Computed values

Formula & Space group & Case & Theory & Result \\
\hline
BiO6RhTe & P-31c & holes & HSE06+SOC & Seebeck coefficient at 300 K (doping 1e+18 per cm³) 646 μV/K; Seebeck coefficient at 300 K (doping 1e+19 per cm³) 448 μV/K; Seebeck coefficient at 300 K (doping 1e+20 per cm³) 253 μV/K; Seebeck coefficient at 300 K (doping 1e+21 per cm³) 86 μV/K \\
InTe & R3m & n-type conduction & HSE06+SOC & Seebeck coefficient at 600 K (doping 1e+18 per cm³) -531 μV/K; Seebeck coefficient at 600 K (doping 1e+19 per cm³) -335 μV/K; Seebeck coefficient at 600 K (doping 1e+20 per cm³) -158 μV/K; Seebeck coefficient at 600 K (doping 1e+21 per cm³) -57 μV/K \\